When HfPt$_5$Pb$_2$ (I4/mmm, tetragonal) is calculated with rSCAN, the N(E) within ~0.4 eV of E$_F$ is 0.450 states/eV per atom. We ran DFT-LDA on the (010) surface of Mg$_2$Cd$_3$Se$_2$Te$_3$ (Imm2, orthorhombic) (6.7 Å thick film) and found that its computed minimum direct band gap is 1.521 eV. When Nb$_8$V$_2$Mo (C2/m, monoclinic) is calculated with r2SCAN meta-GGA, the minimum atomic pair distance r$_{min}$ is 2.688 Å. We ran r2SCAN meta-GGA on Ni-site Pd (Pd$_{\mathrm{Ni}}$) in NiSnSb (Pmn2$_1$, orthorhombic) (substituted fraction x = 1/8) and found that its N(E) within ~0.4 eV of E$_F$ is 0.336 states/eV per atom.